First-principles data

DD-PBE0 on HSE06 geometries gives Mn on C's site in C [Fd-3m] (charge +1, spin 1, about C3v symmetry, nucleus: C with 3 C at 1.51 Å and 1 Mn at 1.77 Å, 1.77 Å from the atom with the most spin, mean of 4 alike) an A_iso(¹³C) of -19.1 MHz, a ¹³C anisotropic hyperfine parameter b (A∥ = a + 2b) of -1.76 MHz and a net spin within the atom's Voronoi cell of -0.059 electrons.
DD-PBE0 on HSE06 geometries gives a F–Be defect pair (F_i–Be_Si) in 4H-silicon carbide (4H polytype, charge 0, spin 1/2, on the hexagonal site of Si, about Cs symmetry, nucleus: C with 3 Si at 1.84 to 1.85 Å, with the most spin) an A_iso(¹³C) of 65.9 MHz, a ¹³C anisotropic hyperfine parameter b (A∥ = a + 2b) of 59.5 MHz and a net spin within the atom's Voronoi cell of 0.630 electrons.
HSE06 gives a vacancy–C defect pair (V_Al–C_Al) in corundum (alumina) (charge 0, spin 1, about C1 symmetry, nucleus: C with 3 O at 1.28 to 1.29 Å, part of the defect, 6.87 Å from the atom with the most spin) (remark: the ground state is unsure) an A_iso(¹³C) of 0.00 MHz, a ¹³C anisotropic hyperfine parameter b (A∥ = a + 2b) of 0.36 MHz and a net spin within the atom's Voronoi cell of 0.000 electrons.
DD-PBE0 on HSE06 geometries predicts that C on Si's site next to In on Si's site in diamond cubic Si [Fd-3m] (charge 0, spin 1/2, about Cs symmetry, nucleus: C with 3 Si at 1.94 to 1.95 Å and 1 In at 2.31 Å, part of the defect, 4.17 Å from the atom with the most spin) (remark: the cell is far too small for this state) has an A_iso(¹³C) of -0.37 MHz, a ¹³C anisotropic hyperfine parameter b (A∥ = a + 2b) of 1.14 MHz and a net spin within the atom's Voronoi cell of 0.008 electrons.
r²SCAN on HSE06 geometries gives a C–C defect pair (C_N–C_N) in 2H-aluminum nitride (charge +3, spin 1/2, about Cs symmetry, nucleus: C with 1 C at 1.34 Å and 2 Al at 2.05 to 2.24 Å, part of the defect and with the most spin) (remark: in a test radical the isotropic part was over 25% off the all-electron value) an A_iso(¹³C) of 39.9 MHz and a ¹³C anisotropic hyperfine parameter b (A∥ = a + 2b) of 31.3 MHz.
r²SCAN on HSE06 geometries gives a Sr–C defect pair (Sr_Hf–C_O) in HZO [Pc, monoclinic] (polar orthorhombic phase, Hf and Zr in alternate (001) planes, charge +1, spin 1/2, on the O site with 2 Hf and 2 Zr at a mean 2.19 Å, about C1 symmetry, nucleus: C with 2 O at 1.38 to 1.39 Å, 1 Zr at 2.28 Å and 2 Hf at 2.36 to 2.75 Å, part of the defect and with the most spin) (remark: this charge is never the stable one; in a test radical the isotropic part was over 25% off the all-electron value) an A_iso(¹³C) of 126 MHz and a ¹³C anisotropic hyperfine parameter b (A∥ = a + 2b) of 65.2 MHz.
HSE06 predicts that a vacancy–C defect pair (V_Si–C_Si) in α-quartz silica (charge -3, spin 1/2, about C1 symmetry, nucleus: C with 3 O at 1.20 to 1.35 Å, part of the defect, 8.78 Å from the atom with the most spin) (remark: HSE06, which gave the structure, may spread the hole too far) has an A_iso(¹³C) of 0.00 MHz, a ¹³C anisotropic hyperfine parameter b (A∥ = a + 2b) of 0.06 MHz and a net spin within the atom's Voronoi cell of 0.000 electrons.